| Formula | Space group | Method | Magnetic moment [μB/atom] |
|---|---|---|---|
| Ir2Pt | P-3m1 | r2SCAN | 0.00 |